Computed values

Compound; System; Theory; Remark; Result
diamond (carbon); oxygen–boron defect pair (O_{C}–B_{C}), charge -2, spin 1/2, about C1 symmetry, nucleus: C with 3 C at 1.45 to 1.47 Å, 2.95 Å from the atom with the most spin; r2SCAN on HSE06 geometries; in a test radical the isotropic part was over 25% off the all-electron value; "carbon-13 contact hyperfine coupling 51.8 MHz; anisotropic ¹³C HFC A_aniso (A∥ = A_iso + 2A_aniso) 14.6 MHz"
4H-carborundum; oxygen–germanium defect pair (O_{C}–Ge_{Si}), 4H polytype, charge +1, spin 1/2, on the hexagonal site of C and the quasi-cubic site of Si, about Cs symmetry, nucleus: C with 4 Si at 1.87 to 1.89 Å, 4.64 Å from the atom with the most spin; HSE06; -; "carbon-13 contact hyperfine coupling 17.4 MHz; anisotropic ¹³C HFC A_aniso (A∥ = A_iso + 2A_aniso) 1.65 MHz; integrated spin magnetization in the atom's Voronoi volume 0.017 electrons; local s-channel spin population (PAW-sphere projection) 0.003 electrons; p-projected spin magnetization within the atom's PAW sphere 0.009 electrons"